Computed values

According to harmonic transition-state theory on rev-vdW-DF2, the reaction HCl* → Cl* + H* on Mo(110) (remark: this method missed its lab check on barriers; probably too high; no saddle, as the path falls straight to the products) has a decadic logarithm of the forward rate coefficient in s⁻¹ at 200 °C of 11.7, a decadic logarithm of the forward rate coefficient in s⁻¹ at 300 °C of 12.0, a decadic logarithm of the forward rate coefficient in s⁻¹ at 400 °C of 12.3, a 300 °C reverse rate constant per site at unit coverages, log10(k/s⁻¹) of -8.1 and a log10 of the fraction of gas-phase collisions with the surface that lead to reaction at 300 °C of 0.0. According to harmonic transition-state theory on r2SCAN+rVV10//rev-vdW-DF2, the reaction Rh(cod)* → Rh(cyclo[CCH2CH2CHCHCH2CH2CH])* + H* on Rh(211) (cod: 1,5-cyclooctadiene) (remark: the same calculation in rev-vdW-DF2 missed its lab check on barriers; the slab's lower magnetic state isn't used) has a decadic logarithm of the forward rate coefficient in s⁻¹ at 200 °C of 11.6, a decadic logarithm of the forward rate coefficient in s⁻¹ at 300 °C of 11.8, a decadic logarithm of the forward rate coefficient in s⁻¹ at 400 °C of 11.9 and a 300 °C reverse rate constant per site at unit coverages, log10(k/s⁻¹) of 8.6. At the harmonic transition-state theory on rev-vdW-DF2 level, IrF₆* → IrF₅* + F* on Ir(111) precovered with 5.8 CH₃/nm² (lateral cell area: 1.03 nm²) (remark: this method missed its lab check on clean surfaces' barriers; the saddle has no imaginary mode on a rigid slab; may be too fast, as any rise to the separated fragments isn't counted) shows a decadic logarithm of the forward rate coefficient in s⁻¹ at 200 °C of 8.9, a decadic logarithm of the forward rate coefficient in s⁻¹ at 300 °C of 9.4, a decadic logarithm of the forward rate coefficient in s⁻¹ at 400 °C of 9.9 and a log10 of the reactive uptake coefficient at 300 °C, excluding site blocking by the layer of 0.0. According to harmonic transition-state theory on RPBE//rev-vdW-DF2, the reaction RuCp(CO)* → Ru(Cp)* + CO* on Ru(10-11) has a decadic logarithm of the forward rate coefficient in s⁻¹ at 200 °C of 10.0, a decadic logarithm of the forward rate coefficient in s⁻¹ at 300 °C of 10.6, a decadic logarithm of the forward rate coefficient in s⁻¹ at 400 °C of 11.0 and a 300 °C reverse rate constant per site at unit coverages, log10(k/s⁻¹) of 7.9.